zinc blende gallium phosphide (F-43m), point defect Si_P, charge 0, spin 1/2, about Cs symmetry, nucleus: P with 4 Ga at 2.35 to 2.38 Å, 3.84 Å from the atom with the most spin by r2SCAN on HSE06 geometries (remark: probably depends on the cell's size; sensitive to the k-mesh; the isotropic part lacks core polarization) → isotropic component of the phosphorus-31 hyperfine tensor 15.8 MHz, ³¹P anisotropic hyperfine coupling constant b (A∥ = a + 2b) 10.7 MHz
zinc blende indium phosphide (F-43m), point defect Ga_P, charge +3, spin 1/2, about Cs symmetry, nucleus: P with 4 In at 2.51 to 2.58 Å, 4.52 Å from the atom with the most spin, mean of 2 alike by DD-PBE0 on HSE06 geometries (remark: this charge is never the stable one; the isotropic part lacks core polarization) → isotropic component of the phosphorus-31 hyperfine tensor 32.2 MHz, ³¹P anisotropic hyperfine coupling constant b (A∥ = a + 2b) 16.3 MHz